DFT results

r2SCAN run on ditantalum pentoxide(100) surface (Cmmm), t_film = 7.7 Å finished: surface energy γ = 0.75 J/m²
CHGNet 0.3.0+D3(BJ) (machine-learned potential) run on orthorhombic dicadmium stannate(010) surface, t_film = 14.9 Å finished: surface energy γ = 0.96 J/m²
PBEsol run on TiSiO4 (Cmmm), F substituting for O (next to 1 Si and 2 Ti), 12.5% F (remark: doubtful) finished: net spin magnetisation per cell = 1 Bohr magnetons, maximum local spin moment = 0.312 Bohr magnetons
PBE run on β-gallium sesquioxide(001) surface (C2/m), t_film = 22.9 Å finished: average distance from each atom to its closest neighbor = 1.879 angstrom, film thickness t from the outermost nuclear positions = 21.94 angstrom, minimum distance between any two atoms = 1.814 angstrom
PBE run on BiInBa2(110) surface (Amm2), t_film = 7.2 Å finished: average distance from each atom to its closest neighbor = 3.356 angstrom, film thickness t from the outermost nuclear positions = 5.401 angstrom, minimum distance between any two atoms = 3.092 angstrom
HSE06@PBE run on SrF2, (110) film, about 8 Å thick, with Pb for the outermost Sr finished: theoretical Eg (direct) = 6.573 eV
PBE run on ordered AlP0.5As0.5(11-20) surface (R3m), t_film = 11.9 Å finished: average distance from each atom to its closest neighbor = 2.390 angstrom, film thickness t from the outermost nuclear positions = 10.61 angstrom, minimum distance between any two atoms = 2.336 angstrom
PBE run on ordered Mg0.25Zn0.75S0.5Te0.5(11-20) surface (P3m1), t_film = 8.3 Å finished: theoretical band gap = 1.97 eV
GFN1-xTB (tight binding) run on AgI (F-43m) finished: isotropic shear modulus μ (Hill approximation) = 9.37 GPa, isotropic Young's modulus in the Voigt–Reuss–Hill (VRH) scheme = 26.16 GPa, C11 = 49.88 GPa, C12 = 37.88 GPa, C44 = 12.63 GPa, maximum zone-centre phonon frequency ω_max of the modelled cell = 148.9 1/cm; vs measured: AgI (wurtzite, P63mc): shear modulus = 4.39 GPa (298 K, Hill average of measured single-crystal constants, ultrasonic pulse); AgI (β, P63mc): Young's modulus = 12 GPa
PBE+D3(BJ) run on Ga4As3N (P-43m) (remark: doubtful: it includes the strain energy of another functional's geometry) finished: ΔE_mix vs. F-43m GaN and F-43m GaAs = 194.7 meV/atom
PBE+D3(BJ) run on WTaS4 (P-6m2), As incorporated on the S sublattice (next to 3 Ta), 1 in every 16 substituted finished: ΔE_sub = 2.40 eV
PBE run on VW (Cmmm), (100) surface, 6.2 Å film finished: work function φ = 4.01 eV